{"compound": "oxidative attack of aqueous H2O2, together with HCl, on the Ge–Si bond of the SiGe model cluster Ge(OH)3-SiH3", "system": "3 extra explicit H2O, preassociated etchant at 1 mol/L, multistep oxidation", "method": "r2SCAN-D4/SMD//B3LYP-D4", "remark": "this method missed its lab check; the change with temperature is unreliable; ωB97M-V's barriers for Ge and SiGe are far above those from measured etch rates", "log10 of the Eyring rate per bond in s⁻¹ (80 °C, 1 mol/L of preassociated etchant)": 4.1}
{"compound": "reaction AlH3(N(CH3)3)* → AlH3* + N(CH3)3* on Al-terminated Al3Ta(110) precovered with 17.9 Ta per nm²", "system": "simulation cell of 1.4 nm² in the surface plane", "method": "harmonic transition-state theory on rev-vdW-DF2", "remark": "this method missed its lab check on clean surfaces' barriers; a bond is so stretched that an adsorbate may be little more than its pieces; an adsorbed state may be short-lived; it may split as it lands; may be too fast, as any rise to the separated fragments isn't counted; further bonds break past the saddle", "log10 of the forward rate constant in s⁻¹ (200 °C)": 4.3, "log10 of the forward rate constant in s⁻¹ (300 °C)": 5.9, "log10 of the forward rate constant in s⁻¹ (400 °C)": 7.0}
{"compound": "monoclinic ZrO2", "space_group": "P21/c", "system": "La on Zr's site next to N on O's site, charge +1, spin 1/2, on the O site with 3 Zr at a mean 2.09 Å, about C1 symmetry, nucleus: Zr with 7 O at 2.04 to 2.31 Å, 3.15 Å from the atom with the most spin", "method": "HSE06", "remark": "the isotropic part is numerically unsure by about 3 MHz; the isotropic part lacks core polarization", "principal ⁹¹Zr hyperfine value (smallest in size) [MHz]": -13.5, "principal ⁹¹Zr hyperfine value (middle in size) [MHz]": -13.9, "principal ⁹¹Zr hyperfine value (largest in size) [MHz]": -22.0}
{"compound": "O vacancy near the interface of monoclinic ZrO2 with its (001) face on amorphous SiO2", "system": "distance to interface 2 = 0.6 Å, in a-SiO2, nearest neighbors 1 × Si, 1 × Zr", "method": "HSE06", "remark": "one site in one model; not converged with the cell's size; this method missed its lab check", "transition level above valence band of monoclinic ZrO2 (+2/0) [eV]": 3.72, "transition level below conduction band of monoclinic ZrO2 (+2/0) [eV]": 1.49, "transition level above valence band of amorphous SiO2 (+2/0) [eV]": 4.34, "transition level below conduction band of amorphous SiO2 (+2/0) [eV]": 3.13}
{"compound": "shorted parallel-plate capacitor made of (0001)-oriented WZ Al0.75Y0.25N and (111)-oriented, nitrogen-terminated HfN electrodes", "system": "abrupt single-domain model, film of 8 cation layers, zigzag-chain ordering of the minority cation, NaCl-type HfN coherently strained to the film, at the interface where P points from the film into the electrode", "method": "r2SCAN+rVV10", "remark": "not checked against measurements; an electrode reconstructed", "areal density of contacts from the film's Al to the electrode's Hf [per nm²]": 21.5, "shortest length of contacts from the film's Al to the electrode's Hf [Å]": 3.42, "mean length of contacts from the film's Al to the electrode's Hf [Å]": 3.50, "areal density of contacts from the film's Y to the electrode's Hf [per nm²]": 8.1, "shortest length of contacts from the film's Y to the electrode's Hf [Å]": 3.60, "mean length of contacts from the film's Y to the electrode's Hf [Å]": 3.64}
{"compound": "hexagonal hafnium boride HfB2", "space_group": "P6/mmm", "system": "(0001) slab, AlB2-type structure, 17.4 Å slab relaxed in a 1×1 surface cell, cleaved between planes 1.74 Å apart, B-terminated on one side and Hf-terminated on the other, on the Hf-terminated face, for the B atom 1.68 Å below the topmost atom", "method": "r2SCAN", "remark": "r2SCAN probably overstates the clean faces' magnetism", "outward displacement from the bulk site [Å]": 0.02, "lateral displacement from the bulk site [Å]": 0.00, "Bader charge [e]": -0.88, "shortest B-B distance [Å]": 1.811, "atomic magnetic moment [μB]": 0.00}
{"compound": "SrTiO3(001) (tetragonal, SrO-terminated), starting from the bare surface, with 5.0 O per square nanometre exchanged for 2 Br apiece", "system": "reaction O(surface) + 2 HBr(g) → 2 Br(surface) + H2O(g), lateral cell area of 1.21 nm²", "method": "r2SCAN+rVV10", "remark": "not checked against measurements; a rebuilt layer, which a real surface needn't reach", "mean reaction energy (from zero up to this coverage) [eV]": -2.50, "mean reaction energy (from 2.5 per nm² up to this coverage) [eV]": -1.73}
{"compound": "one HF molecule on free-standing graphene containing a divacancy with 4 N atoms substituted at its rim", "method": "r2SCAN+rVV10", "zero-point correction to the energy relative to the free gas (at the transition state for passing through) [eV]": 0.062}
{"compound": "atomic H adsorbed on Ir(111) precovered with 3.9 N per nm²", "system": "1.03 nm² cell", "method": "r2SCAN+rVV10//rev-vdW-DF2", "remark": "the same calculation in rev-vdW-DF2 missed its lab check on clean surfaces", "formation energy (against H2(g)) [eV]": -0.56, "change in adsorption energy from the clean surface (positive if weaker) [eV]": 0.06}
{"compound": "non-crystalline Si3N4 with areal densities of 4.3 fluorine atoms/nm² and 4.3 NH groups/nm²", "system": "etch step (*N)2SiF2 + ClF3(g) → (*N)SiF3 + *N(ClF2) (ClF3 breaking the Si-N back bond; once the site has reacted with 1 HF), Si site with initial bond lengths Si-F 1.58, 1.58 Å and Si-N 1.72, 1.74 Å, breaking the 1.72 Å bond, 1.16 nm² cell", "method": "rev-vdW-DF2//r2SCAN+rVV10", "remark": "r2SCAN+rVV10 missed its lab check on barriers; a lower path may exist; its edge-sharing tetrahedra may be unusually reactive; one patch of a glass that a learned potential made; one site of one small amorphous model; the surface is metastable, as it has a lower form", "activation barrier (from the adsorbed state) [eV]": 0.77, "transition-state energy (relative to the separated reactants) [eV]": 0.12, "reverse barrier [eV]": 2.11, "overall barrier (largest rise from any state to a later one) [eV]": 0.77}
{"compound": "beta-Ga2O3", "system": "Au substitutional on Ga (Au_{Ga}), at the Ga site with 6 O neighbors (average distance 2.00 Å), spin moment 1 μB in the -1 charge state and 0 μB in the -2 charge state", "method": "r2SCAN", "remark": "it has rearranged away from the named sites; such energies were too low in their lab check", "vertical photoionization energy (electron release from charge -2) [eV]": 1.77}
{"compound": "antipolar Pbca phase of ZrO2 with Ge and Ce substituted on 6.25% and 6.25% of the cation sites, respectively", "system": "zero pressure, one Zr28Ge2Ce2O64 SQS", "method": "PBEsol", "remark": "not checked against measurements", "energy relative to the polar Pca21 phase [meV per formula unit]": 12.8}
{"compound": "amorphous Si2N2O with 1.7 NH2, 3.4 OH and 3.4 NH per nm², after adsorbing 5.1 HF per nm²", "system": "removal of one surface atom as NH3(g), 1.18 nm² cell", "method": "r2SCAN+rVV10", "remark": "not checked against measurements; a rebuilt layer, which a real surface needn't reach; an upper bound; one patch of a glass that a learned potential made; the starting surface has a lower form", "removal energy (at the easiest site found, with any ligands taken from the surface) [eV]": 0.66}
{"compound": "gaseous BMe2", "system": "name: dimethylboron", "method": "binary-encounter-Bethe (BEB) theory on G0W0 levels//ωB97X-D3(BJ)", "remark": "not checked against measurements", "electron energy at the peak of the ionization cross section [eV]": 68}
{"compound": "transition state of the gas-phase protolysis MnCp2 + CH3C(O)OH → Mn(CH3C(O)O)Cp + CpH", "system": "sextet path", "method": "ωB97X-D3(BJ)", "Mn-C distance (breaking bond) [Å]": 2.42, "Mn-C Mayer bond order (breaking bond)": 0.71, "H-O distance (breaking bond) [Å]": 1.28, "H-O Mayer bond order (breaking bond)": 0.41, "Mn-O distance (forming bond) [Å]": 2.03, "Mn-O Mayer bond order (forming bond)": 0.40}
{"compound": "a-InGaZnO (In:Ga:Zn = 2:1:3)", "system": "O atom (bonded to 1 Ga and 3 Zn; 3.26 Å from the defect) at interstitial H (charge +1; as a hydroxyl; nearest metals In at 2.7 Å, In at 2.8 Å, Zn at 2.8 Å, Zn at 2.8 Å and Ga at 3.1 Å)", "method": "LAK on r2SCAN geometries", "remark": "such values missed their lab check; a learned potential made the glass; includes a lasting rearrangement of the glass", "quadrupole coupling C_Q of ¹⁷O [MHz]": -1.00}
{"compound": "gas-phase abstraction Ru(CH2CHCH2)2(cod) + OH → Ru(cyclo[CH2CH2CHCHCH2CHCHCH])(CH2CHCH2)2 + H2O", "system": "cod: 1,5-cyclooctadiene", "method": "ωB97X-D3(BJ)", "Hirshfeld charge on the Ru in the first product [e]": 0.39, "O-H distance (new bond in the second product) [Å]": 0.96, "O-H Mayer bond order (new bond in the second product)": 1.00, "Hirshfeld charge on the O in the second product [e]": -0.33}
{"compound": "Y-substituted wurtzite Al0.67Sc0.33N (16.7% cation-site substitution)", "system": "(0001) thin film, in-plane biaxial strain -2%, one Al24Sc16Y8N48 quasirandom supercell, homogeneous ferroelectric switching along the path through the planar h-BN-like configuration", "method": "r2SCAN+rVV10", "remark": "this method missed its lab check; real films switch at far lower fields", "intrinsic coercive field from the path's steepest slope (forward) [MV/cm]": 31.1, "intrinsic coercive field from the path's steepest slope (backward) [MV/cm]": 31.1}
{"compound": "α-Al2O3", "space_group": "R-3c", "system": "C substitutional on O next to a Hf substitutional on Al (C_{O}–Hf_{Al}), charge +1, atom: Hf with 5 O at 1.97 to 2.20 Å and 1 C at 2.17 Å, part of the defect", "method": "r2SCAN ΔSCF", "remark": "such values missed their lab check, which had only other elements; the frozen core may make Hf's shifts 10 to 20% too large", "core-level Hf 4f binding-energy shift (relative to Hf on Al's site at charge +1) [eV]": -0.90, "initial-state part of the Hf 4f shift (relative to Hf on Al's site at charge +1) [eV]": -0.64, "final-state (screening) part of the Hf 4f shift (relative to Hf on Al's site at charge +1) [eV]": -0.26}
{"compound": "reaction Ni(acac)2* → Ni(CH3C(O)CHC(CH2)O)(acac)* + H* on Ni/Si-terminated NiSi(111) precovered with 5.2 Cl per nm²", "system": "1.54 nm² cell, acac: acetylacetonate", "method": "RPBE//rev-vdW-DF2", "remark": "the layer rearranges into a higher form than its reference, and a lower one may exist; the search may have missed a lower arrangement of the layer; it binds differently on the clean surface", "energy of the transition state less that on the clean surface, both relative to the gas [eV]": 2.39}
{"compound": "silicon dangling bond with two Si neighbors and one O neighbor, near the interface between Si(001) and HfSiO4", "system": "0.7 Å into the Si from interface 1, the upper (001) face of Si against HfSiO4, total charge -1, reaction: Si-H + H in a bond of the channel → bare Si + H2", "method": "r2SCAN", "remark": "one path at one site in one model; the bonds that change differ from those named; the H2 is bound to the site; the reactants have a lower arrangement; the same calculation in HSE06 missed its lab check", "energy of the initial state relative to the neutral dangling bond alone, H2 in the gas and an electron at the conduction edge of Si [eV]": -0.34}
{"compound": "(110)-oriented copper with 11.2 × 10¹⁴ chlorine atoms/cm² added to its bare surface", "system": "recoil ejection of Cl from the surface, momentum imparted along the outward normal to the topmost atom, Cl, held to the surface by 2 Cl-Cu bonds, 0.72 nm² surface cell at 0 K", "method": "r2SCAN+rVV10 on r2SCAN geometries", "remark": "the same calculation in r2SCAN missed its lab check on differences between elements' cohesive energies", "frozen-atom removal energy (to take neutral Cl far away with every atom frozen) [eV]": 3.67}
{"compound": "OH-terminated α-cristobalite SiO2(101) bearing 4.9 single Si–OH groups per square nanometer", "system": "C atom (in C6H16HfN2; bonded to 3 H and N; one of 2 alike) of the adsorbed product of the step O-H* + O-Hf(NEtMe)3* → (O)2Hf(NEtMe)2* + HNEtMe (earlier: Hf(NEtMe)4 binds at O-H and loses NEtMe as HNEtMe), adsorbed at a surface density of 0.61 × 10¹⁴ per cm²", "method": "PBEsol ΔSCF on r2SCAN+rVV10 geometries", "remark": "not checked against measurements; the product may have lower forms", "core-level C 1s binding-energy shift (relative to C bonded to 3 H and N in gaseous Hf(NEtMe)4, a mean over 4 such atoms) [eV]": 0.42}
{"compound": "m-HfO2", "system": "Al substitutional on Hf next to an In substitutional on Hf (Al_{Hf}–In_{Hf}), charge -1, spin 1/2, about C1 symmetry, nucleus: Hf with 7 O at 2.04 to 2.25 Å, 6.69 Å from the atom with the most spin", "method": "HSE06", "remark": "this charge is never the stable one", "net spin on the atom (in its Voronoi cell) [electrons]": 0.000}